DD-PBE0 on HSE06 geometries gives Mg on Zr's site next to Ti on Zr's site in monoclinic ZrO2 (space group P21/c) (charge -1, spin 1/2, about C1 symmetry, nucleus: Zr with 7 O at 2.03 to 2.26 Å, 2.21 Å from the atom with the most spin) (remark: this charge is never the stable one) an e²qQ/h (⁹¹Zr) of 19.2 MHz and a Voronoi spin population of the atom of -0.012 electrons. HSE06 hybrid DFT gives the aluminum-silicon pair (AlHf–SiHf) in HfZrO₄ (space group Pc, no. 7) (polar orthorhombic phase, Hf and Zr in alternate (001) planes, charge 0, spin 1/2, about C1 symmetry, nucleus: Zr with 7 O at 2.05 to 2.32 Å, 3.44 Å from the atom with the most spin) (remark: a lower, rearranged state exists) an e²qQ/h (⁹¹Zr) of -22.7 MHz, a nuclear quadrupole coupling asymmetry η of 0.87, a Voronoi spin population of the atom of -0.001 electrons, a PAW-sphere s spin population of the atom of -0.001 electrons and an integrated d spin density inside the atomic PAW sphere of -0.001 electrons.